{"formula": "Ni5GaB", "sg": "P4/mmm", "xc": "DFT (r2SCAN)", "magnetic moment [μB per atom]": 0.18}
{"formula": "Fe3PdAl4", "sg": "P2/m", "xc": "DFT (r2SCAN)", "magnetic moment [μB per atom]": 0.00}